{"formula": "TiCrCo4", "sg": "F-43m", "case": "-0.75% biaxial strain in the (001) plane", "xc": "MACE-MPA-0 (machine-learned potential)", "E_strain [meV/atom]": 1.109, "average in-plane stress (tensile positive) [GPa]": -1.954}
{"formula": "SnGe2SiO8", "sg": "Cmm2, No. 35", "xc": "rigid-ion Morse (force field)", "polycrystalline shear modulus in the Voigt-Reuss-Hill approximation [GPa]": 144.2, "E_VRH [GPa]": 367.1}
{"formula": "GeInSbSe4", "case": "nanosheet", "xc": "GGA-PBE", "average nearest-neighbor distance [Å]": 2.717, "thickness between the outermost atoms [Å]": 10.11, "a-axis lattice constant [Å]": 4.012, "unit-cell parameter b [Å]": 7.008, "mean In-site bond distance (CN = 6) [Å]": 2.837}
{"formula": "pyrochlore Cd2Sb2O7", "xc": "TPSS", "remark": "doubtful: it includes the strain energy of another functional's geometry", "ΔE_f [eV per atom]": -1.41}
{"formula": "BiNbO4", "sg": "Cmmm, No. 65", "xc": "GGA-PBEsol", "orientationally averaged effective hole mass (harmonic average) [m₀]": 0.349}
{"formula": "WSbO5", "sg": "Pnma, No. 62", "xc": "PET-MAD-S 1.6 (machine-learned potential)", "lowest optical phonon frequency at Γ (imaginary shown as negative) [cm⁻¹]": -242.6}
{"formula": "ordered Cd0.625Mg0.375Te", "sg": "Cm, No. 8", "xc": "PET-OMAD-S (machine-learned potential)", "polycrystalline shear modulus in the Voigt-Reuss-Hill approximation [GPa]": 11.47, "E_VRH [GPa]": 31.28, "isotropic Poisson ratio (VRH)": 0.363, "polycrystalline longitudinal elastic wave velocity v_l [km/s]": 3.245, "polycrystalline shear wave velocity [km/s]": 1.504, "Debye temperature (elastic) [K]": 155.9}
{"formula": "ordered Ti0.5Zr0.5C", "sg": "P4/mmm, No. 123", "xc": "r²SCAN", "DOS near E_F (about ±0.2 eV) [states/eV per atom]": 0.134}
{"formula": "ordered K0.5Na0.5Cl", "sg": "P-3m1, No. 164", "xc": "rev-vdW-DF2", "orientationally averaged effective hole mass (harmonic average) [m₀]": 1.399}
{"formula": "TaMo5N6", "sg": "C2/m, No. 12", "case": "uniaxial [010] strain of +1.2%", "xc": "PET-MAD-S 1.6 (machine-learned potential)", "V/N [Å³ per atom]": 10.2}
{"formula": "TaNb3Si3Ge", "sg": "Pm, No. 6", "case": "uniaxial [001] strain of +1.2%", "xc": "GGA-PBEsol", "V/N [Å³ per atom]": 16.0}
{"formula": "ZrSiCSn", "sg": "P3m1, No. 156", "xc": "MACE-MPA-0 (machine-learned potential)", "ΔE_f [eV per atom]": 0.01}